DFT (LDA) gives a neutral copper interstitial defect in Mg<sub>2</sub>TiGeO<sub>6</sub> (R3, rhombohedral) (40-atom cell) (remark: doubtful) a net spin moment of the cell of 0.394 μB and a largest spin moment on one atom of 0.090 μB.

DFT-PBEsol gives a neutral fluorine interstitial defect in PbAl<sub>2</sub>S<sub>4</sub> (Cccm, orthorhombic) (28-atom cell) (remark: doubtful) a net spin moment of the cell of 0.003 μB and a largest spin moment on one atom of 0.001 μB.

DFT (LDA) gives a neutral chlorine-site vacancy in Na<sub>3</sub>ClI<sub>2</sub> (P-3m1, trigonal) (24-atom cell) (remark: doubtful: the moment doesn't fit the electron count, so bands are partly filled on this k-mesh) a net spin moment of the cell of 0.559 μB and a largest spin moment on one atom of 0.073 μB.

DFT-PBEsol gives a substitutional fluorine dopant in a sheet of carbon (1 in 32) (remark: doubtful) a net spin moment of the cell of 0.333 μB and a largest spin moment on one atom of 0.035 μB.

r²SCAN+rVV10 gives W substituting for Re in ReNCl4 (I4) (1 in 4) a net spin moment of the cell of 1 μB and a largest spin moment on one atom of 0.325 μB.

DFT-r2SCAN gives a substitutional copper impurity at the zinc site (site 5 of 5) in Mg<sub>2</sub>Zn<sub>5</sub>O<sub>7</sub> (R3m, rhombohedral) (1 in 15) a net spin moment of the cell of 1 μB and a largest spin moment on one atom of 0.655 μB.

DFT-PBE predicts that a substitutional vanadium impurity at the tungsten site in ordered W<sub>0.5</sub>Mo<sub>0.5</sub>O<sub>3</sub> (P4cc, tetragonal) (1 in 4) (remark: doubtful) has a net spin moment of the cell of 0.000 μB and a largest spin moment on one atom of 0.000 μB.

PBE+D3 predicts that a neutral Ge vacancy (site 2 of 2) in Ge3Si3N8 (C2) (28-atom cell) has a net spin moment of the cell of 4 μB and a largest spin moment on one atom of 0.589 μB.

DFT-PBEsol gives a neutral niobium-site vacancy (site 2 of 2) in LaYNb<sub>2</sub>O<sub>8</sub> (C2, monoclinic) (24-atom cell) a net spin moment of the cell of 1 μB and a largest spin moment on one atom of 0.273 μB.

DFT-r2SCAN predicts that a neutral Te-on-Hg antisite in Hg2STe (P-4m2) (under -0.5% of biaxial strain in the (001) plane, 32-atom cell) has a net spin moment of the cell of 1.926 μB and a largest spin moment on one atom of 0.485 μB.

DFT-PBEsol predicts that a substitutional fluorine impurity at the oxygen site in zinc chromite (I4<sub>1</sub>/amd, tetragonal) (1 in 16) (remark: doubtful: the moment doesn't fit the electron count, so bands are partly filled on this k-mesh) has a net spin moment of the cell of 0.889 μB and a largest spin moment on one atom of 3.327 μB.

revTPSS gives a neutral aluminum-site vacancy in SrAl<sub>2</sub>B<sub>2</sub>O<sub>7</sub> (R32, rhombohedral) (36-atom cell) a net spin moment of the cell of 3 μB and a largest spin moment on one atom of 0.851 μB.

DFT-PBEsol gives a neutral Ge vacancy (site 3 of 5) in SiGe5N8 (Cc) (28-atom cell) a net spin moment of the cell of 4 μB and a largest spin moment on one atom of 0.581 μB.

MS2 gives Ta substituting for W in 2H-WSe2 (P63/mmc) (under +0.8% of biaxial strain in the (0001) plane, 25% Ta) (remark: doubtful) a net spin moment of the cell of 0.208 μB and a largest spin moment on one atom of 0.104 μB.

DFT-HSE06 predicts that a substitutional tellurium impurity at the iodine site (site 3 of 6) in cuprous iodide (P3m1, trigonal) (5.56% Te) (remark: doubtful) has a net spin moment of the cell of 0.000 μB and a largest spin moment on one atom of 0.000 μB.

DFT-PBE predicts that a substitutional germanium impurity at the aluminum site in AlGaMgO<sub>4</sub> (R3m, rhombohedral) (1 in 4) (remark: doubtful) has a net spin moment of the cell of 0.124 μB and a largest spin moment on one atom of 0.038 μB.

DFT (LDA) gives a neutral nitrogen-site vacancy (site 2 of 4) in Si<sub>2</sub>GeN<sub>4</sub> (P2<sub>1</sub>/m, monoclinic) (28-atom cell) (remark: doubtful) a net spin moment of the cell of 0.275 μB and a largest spin moment on one atom of 0.039 μB.

DFT-PBEsol predicts that a neutral scandium-site vacancy in ScBiAl<sub>2</sub>O<sub>6</sub> (R3, rhombohedral) (40-atom cell) (remark: doubtful: the moment doesn't fit the electron count, so bands are partly filled on this k-mesh) has a net spin moment of the cell of 1.666 μB and a largest spin moment on one atom of 0.130 μB.

DFT-r2SCAN gives a substitutional lead impurity at the gallium site (site 2 of 2) in Lu<sub>3</sub>GaO<sub>6</sub> (R-3, rhombohedral) (1 in 4) a net spin moment of the cell of 1 μB and a largest spin moment on one atom of 0.160 μB.

DFT-r2SCAN gives a neutral Li vacancy in MnPd2Li (Fm-3m) (32-atom cell) (remark: doubtful) a net spin moment of the cell of 36.96 μB.

DFT-PBE gives a substitutional phosphorus impurity at the carbon site in Al<sub>2</sub>CS (R3m, rhombohedral) (1 in 16) (remark: doubtful) a net spin moment of the cell of 0.196 μB and a largest spin moment on one atom of 0.002 μB.

r²SCAN+D3(BJ)-ATM gives a neutral H interstitial in wurtzite GeC (P63mc) (48-atom cell) a net spin moment of the cell of 1 μB and a largest spin moment on one atom of 0.071 μB.

TPSS predicts that a neutral arsenic-site vacancy in In<sub>3</sub>P<sub>2</sub>As (P3m1, trigonal) (24-atom cell) (remark: doubtful: the moment doesn't fit the electron count, so bands are partly filled on this k-mesh) has a net spin moment of the cell of 0.516 μB and a largest spin moment on one atom of 0.051 μB.

DFT-PBE predicts that Fe substituting for Co (4-fold site) in Co3O4 (Fd-3m) (1 in 12) (remark: doubtful: the moment doesn't fit the electron count, so bands are partly filled on this k-mesh) has a net spin moment of the cell of 1.132 μB and a largest spin moment on one atom of 3.310 μB.

DFT-PBEsol predicts that a neutral oxygen-site vacancy in nickel monoxide (R-3m, rhombohedral) (28-atom cell) has a net spin moment of the cell of 0.000 μB and a largest spin moment on one atom of 1.263 μB.

DFT-PBEsol gives a neutral Si vacancy in willemite-II Si3N4 (I-43d) (28-atom cell) a net spin moment of the cell of 4 μB and a largest spin moment on one atom of 0.412 μB.

DFT-PBEsol predicts that a substitutional indium impurity at the zinc site (next to 1 S and 3 Se) in ordered ZnS<sub>0.5</sub>Se<sub>0.5</sub> (P3m1, trigonal) (1 in 18) (remark: doubtful) has a net spin moment of the cell of 0.247 μB and a largest spin moment on one atom of 0.050 μB.

PBE+D3(BJ) predicts that P substituting for Se (site 3 of 4) in InGaSe2 (P3m1) (25% P) (remark: doubtful) has a net spin moment of the cell of 0.245 μB and a largest spin moment on one atom of 0.064 μB.

DFT-PBE predicts that a neutral Co-on-Si antisite in B20 CoSi (P213) (32-atom cell) (remark: doubtful: the moment doesn't fit the electron count, so bands are partly filled on this k-mesh) has a net spin moment of the cell of 4.405 μB and a largest spin moment on one atom of 1.726 μB.

r²SCAN+D3(BJ)-ATM gives a neutral aluminum-site vacancy (site 2 of 2) in aluminium sulphide (Cc, monoclinic) (30-atom cell) a net spin moment of the cell of 1 μB and a largest spin moment on one atom of 0.215 μB.

DFT (LDA) gives a neutral cesium-site vacancy in ordered CsCl<sub>0.5</sub>Br<sub>0.5</sub> (P4/mmm, tetragonal) (32-atom cell) (remark: doubtful: the moment doesn't fit the electron count, so bands are partly filled on this k-mesh) a net spin moment of the cell of 0.518 μB and a largest spin moment on one atom of 0.041 μB.

DFT-PBEsol gives a neutral titanium-site vacancy in cubic perovskite barium titanium oxide (35-atom cell) (remark: doubtful) a net spin moment of the cell of 4 μB.